| Crystal | Space group | Functional | Theoretical band gap [eV] |
|---|---|---|---|
| thallium arsenide (Tl4As) | P4/nbm, #125 | r²SCAN+rVV10 | 0.00 |
| strontium niobium selenide (SrNb5Se8) | C2/m, #12 | hybrid DFT (HSE06) | 0.00 |